crystal, space group, system, theory, result
m-Nb12O29, -, "biaxial ε∥ = -1.6%, (100) plane", SevenNet-l3i5 (machine-learned potential), strain energy 5.481 meV per atom; average in-plane stress (σxx + σyy)/2 (tensile > 0) -3.732 GPa
GeMg4O5, No. 139, 20 GPa, HLE17, median of the energy distribution of optical transitions 4.359 eV
CoRu3Hf4, No. 47, "biaxial ε∥ = -0.5%, (001) plane", PBEsol+DMFT, maximum dynamically screened moment of a d shell in the paramagnetic state 0.559 Bohr magnetons; instantaneous d-shell moment (maximum over sites) 1.508 Bohr magnetons; quasiparticle mass renormalisation 1.511
CdNi8, No. 139, -, SCAN+rVV10, density of states within about 0.2 eV of the Fermi energy 1.168 states/eV per atom; spin polarization near the Fermi level -72.86 %; maximum local spin moment 0.726 Bohr magnetons